C_i point defect near the interface of a-HfO2 on a-InGaZn4O7, 1.1 Å into the amorphous InGaZn4O7 from interface 2, bonded to 3 O at charge +4, bonded to 1 In + 2 O at charge 0 by hybrid DFT (HSE06) (remark: one site in one model; a metastable level; the glass itself may hold the carrier; includes a wider rearrangement of the stack; the defect moves or rebonds away from this site; not converged with the cell's size; this method missed its lab check) → transition level above valence band of amorphous InGaZn4O7 (+1/0) 2.02 eV, transition level below conduction band of amorphous InGaZn4O7 (+1/0) 0.46 eV, transition level above valence band of amorphous HfO2 (+1/0) 2.04 eV, transition level below conduction band of amorphous HfO2 (+1/0) 3.52 eV